BaCaCdO₃ (Cmcm) | PBEsol | volume: 18 Å³ per atom
In₂Ga₃P₃As₂ (R3m) | r2SCAN | a: 4.039 Å | lattice parameter c: 49.75 Å | crystallographic density D_x: 4.831 g/cm³ | average nearest-neighbor distance: 2.429 Å